| crystal | theory | remark | result |
|---|---|---|---|
| CdS(10-10) with a Ca5Sb3 overlayer | r2SCAN with HSE06 band edges | this method failed its lab check | electron Schottky barrier -0.25 eV; hole Schottky barrier 2.41 eV |
| a-Si0.6B0.4O1.8/monolayer WS2 | r²SCAN | a learned potential made the glass; this method failed its lab check | dielectric layer mass density 1.946 g/cm3; ε_inf (insulator) 2.038 |
| Ir(100)/monolayer GeSe junction | r2SCAN+rVV10 with HSE06 band edges | the sheet didn't stay whole; this method failed a lab check: a barrier's change between two contacts, against spectra | electron Schottky barrier 0.555 eV; hole Schottky barrier 1.315 eV |
| PbI2 on HfNBr | r2SCAN+rVV10 with HSE06 band edges | this method failed a lab check: barrier for holes | valence-band edge of HfNBr above that of PbI2 -0.205 eV |
| P-4m2 AlInP2(100) [zincblende (110)]/P4mm BaTiO3(110) | r2SCAN+rVV10 with HSE06 band edges | - | valence-band edge of AlInP2 above that of BaTiO3 3.22 eV; conduction-band edge of AlInP2 above that of BaTiO3 2.13 eV |
| HfSSe/WSi2N4 heterobilayer | r2SCAN+rVV10 with HSE06 band edges | this method failed a lab check: barrier for holes | valence-band edge of WSi2N4 above that of HfSSe 0.528 eV |
| F-43m BN(100)/I41/a CaWO4(001) interface | r2SCAN+rVV10 | - | ideal work of separation (W_sep) 2.54 J/m^2; closest atomic contact across the interface 1.50 Å; interface dipole (ID) 2.75 eV |
| Pnma PtSi(011)/Pnma GeS(100) interface | r2SCAN+rVV10 | this method failed a lab check: work of separation | ideal work of separation (W_sep) 0.79 J/m^2 |